1. CsH4In (Pnma, #62), neutral vacancy on the In sublattice (VIn): DFT (r2SCAN) change in total supercell magnetisation on introducing a vacancy 1 μB
2. La2N9ReSrW2 (P3c1, #158), neutral vacancy on the N sublattice (VN): DFT (r2SCAN) change in total supercell magnetisation on introducing a vacancy 0.00 μB
3. 2H-tungsten(IV) sulfide (P63/mmc, #194), neutral vacancy on the S sublattice (VS): r²SCAN+rVV10 change in total supercell magnetisation on introducing a vacancy 0.00 μB
4. CoW3N6 (Cm), neutral N vacancy: DFT (r2SCAN) change in total supercell magnetisation on introducing a vacancy 0.00 μB
5. spinel dicobalt silicate, neutral vacancy on the O sublattice (VO): r²SCAN+U change in total supercell magnetisation on introducing a vacancy 0.00 μB
6. MgRh3Ga2 (P-3m1), neutral Ga vacancy: DFT (r2SCAN) change in total supercell magnetisation on introducing a vacancy 0.00 μB
7. Lu14O47Si14 (Cm, #8), neutral vacancy on the Si sublattice (VSi): DFT (r2SCAN) change in total supercell magnetisation on introducing a vacancy 0.00 μB
8. MnSi5Th3 (P-62m, #189), neutral vacancy on the Mn sublattice (VMn): DFT (r2SCAN) change in total supercell magnetisation on introducing a vacancy 3.92 μB
9. KScZr2N4 (R-3m), neutral N vacancy: DFT (PBEsol) change in total supercell magnetisation on introducing a vacancy 0.00 μB
10. Ni4Sb9Sn3 (Cm, #8), neutral vacancy on the Ni sublattice (VNi): DFT (r2SCAN) change in total supercell magnetisation on introducing a vacancy 0.00 μB
11. LaIn3(BO3)4 (R-3), neutral O vacancy: hybrid DFT (HSE06) change in total supercell magnetisation on introducing a vacancy 0.00 μB
12. Ba9Sb2Te6 (P-31m, #162), neutral vacancy on the Te sublattice (VTe): r²SCAN+rVV10 change in total supercell magnetisation on introducing a vacancy 1.98 μB